[BEEF-vdW] zirconium digermanide (ZrGe2) [Cmcm, no. 63], H_i center: H–host binding energy for a single guest atom = -1.17 eV, ΔV_rel(H_i) = 5.0 Å³, M_tot(host cell + one H atom) − M_tot(host cell) = 0.00 μ_B
[r2SCAN meta-GGA] Y3Ni2PdTl3 [P-62m, no. 189], H_i center: H–host binding energy for a single guest atom = 0.88 eV, ΔV_rel(H_i) = 2.0 Å³, M_tot(host cell + one H atom) − M_tot(host cell) = 0.00 μ_B
[DFT (PBEsol)] ReOs3B4 [P-6m2, no. 187], H_i center: H–host binding energy for a single guest atom = -1.05 eV, ΔV_rel(H_i) = 2.5 Å³, M_tot(host cell + one H atom) − M_tot(host cell) = 0.00 μ_B
[r2SCAN meta-GGA] NbGeAs [P4/nmm, no. 129], H_i center: H–host binding energy for a single guest atom = -1.24 eV, ΔV_rel(H_i) = 6.7 Å³, M_tot(host cell + one H atom) − M_tot(host cell) = 0.00 μ_B
[r2SCAN meta-GGA] Li11Ir7Pt4Ga22 [C2/m, no. 12], H_i center: H–host binding energy for a single guest atom = -0.70 eV, ΔV_rel(H_i) = 6.2 Å³, M_tot(host cell + one H atom) − M_tot(host cell) = 0.00 μ_B
[r2SCAN meta-GGA] ThNiAl [P-62m], interstitial H: H–host binding energy for a single guest atom = 0.08 eV, ΔV_rel(H_i) = 6.4 Å³, M_tot(host cell + one H atom) − M_tot(host cell) = 0.00 μ_B
[DFT-LDA] LaNiGe2Si [I4mm, no. 107], H_i center: H–host binding energy for a single guest atom = -0.47 eV, ΔV_rel(H_i) = 3.2 Å³, M_tot(host cell + one H atom) − M_tot(host cell) = 0.00 μ_B
[r2SCAN meta-GGA] TbTh2Al6 [P6/mmm, no. 191], H_i center (remark: 4f moments left out): H–host binding energy for a single guest atom = -0.05 eV, ΔV_rel(H_i) = -16.3 Å³, M_tot(host cell + one H atom) − M_tot(host cell) = 0.00 μ_B
[r2SCAN meta-GGA] ScIr3B4 [P63/m, no. 176], H_i center: H–host binding energy for a single guest atom = -1.39 eV, ΔV_rel(H_i) = 3.1 Å³, M_tot(host cell + one H atom) − M_tot(host cell) = 0.00 μ_B
[r2SCAN meta-GGA] GdNiAl4Ge2 [R-3m, no. 166], H_i center: H–host binding energy for a single guest atom = -0.28 eV, ΔV_rel(H_i) = 2.1 Å³, M_tot(host cell + one H atom) − M_tot(host cell) = 0.01 μ_B
[r2SCAN meta-GGA] VWSi4 [F222, no. 22], H_i center: H–host binding energy for a single guest atom = -1.34 eV, ΔV_rel(H_i) = 2.6 Å³, M_tot(host cell + one H atom) − M_tot(host cell) = -0.42 μ_B
[r2SCAN meta-GGA] Ho2Ni2Al [Immm], interstitial H (remark: 4f moments left out): H–host binding energy for a single guest atom = 0.41 eV, ΔV_rel(H_i) = 3.6 Å³, M_tot(host cell + one H atom) − M_tot(host cell) = 0.00 μ_B